wurtzite-derived Mg2SbN3 in Cmc2_1 by BSE on r2SCAN -> linear dichroism of the N K edge 2.54 Mb, depth of the N K edge's first peak under the conduction band by the Bethe-Salpeter equation 0.3 eV
HoCd3Pb in Imma, (001) surface by r²SCAN -> surface energy 0.67 J/m²
Ca2CeO4 in Pbam by r²SCAN -> net moment 0.00 μB per atom
BiTiNbO6 in P1 by HSE (remark: without LO-TO splitting) -> top optical phonon 871 cm⁻¹
Ta2Si in I4/mcm, (332) surface by r²SCAN -> work function 4.31 eV
RbInTe2 in I4/mcm by r2SCAN+rVV10 -> density 5.27 g/cm³, energy above competing phases -83 meV/atom, cohesive energy 3.02 eV/atom
rocksalt DyBi by r²SCAN -> width of the hyperbolic range of photon energy 0.00 eV, chroma C* 0.0, lightness L* 70, redness a* 0.00, yellowness b* 0.0, least plasma energy over polarisations 2.29 eV
K2NaMoF6 in Fm-3m, (110) surface plane by r2SCAN+U -> surface energy 0.48 J/m²
MgB2C2 in Pnnm by r2SCAN+rVV10 -> volume 9.1 Å³ per atom
V5GaC2 in Immm, (013) surface plane by r²SCAN -> work function 3.87 eV
Ag2BiCuSe4 in I-4 by GGA-PBEsol -> energy of formation -0.08 eV per atom
NaBeSb in P6_3/mmc by r2SCAN+rVV10 -> bulk modulus 38 GPa
KAgZrTe3 in P2_1/m by HSE -> calculated least direct gap 0.75 eV
Ba2ZnIn3 in Cm by r2SCAN+rVV10 -> energy of formation -0.55 eV per atom
GdPt3Si in P4mm by r2SCAN+rVV10 (remark: the magnetic order is undecided) -> largest atomic moment 7.04 μB, magnetisation 0.00 T, size of the spin polarisation at Fermi level 0.00 %, lead of parallel spins over the best other order -2 meV per magnetic atom
TiFePd6 in P4/mmm by r2SCAN+rVV10 (remark: the magnetic order is undecided) -> net moment 0.58 μB per atom